Calculated properties

With rev-vdW-DF2, we obtain for AlHCl2 on Al-terminated D0₂₃-ZrAl3(110) a shortest adsorbate-surface Al-Al bond length of 2.63 angstrom, a shortest Al–Zr bond length between adsorbate and surface of 2.79 angstrom, a shortest Cl–Al bond length between adsorbate and surface of 2.59 angstrom, a shortest H–Al bond length between adsorbate and surface of 1.74 angstrom, a maximum Al-Cl bond length within the adsorbate of 2.26 angstrom and an aluminum–hydrogen bond length in the adsorbate of 1.80 angstrom.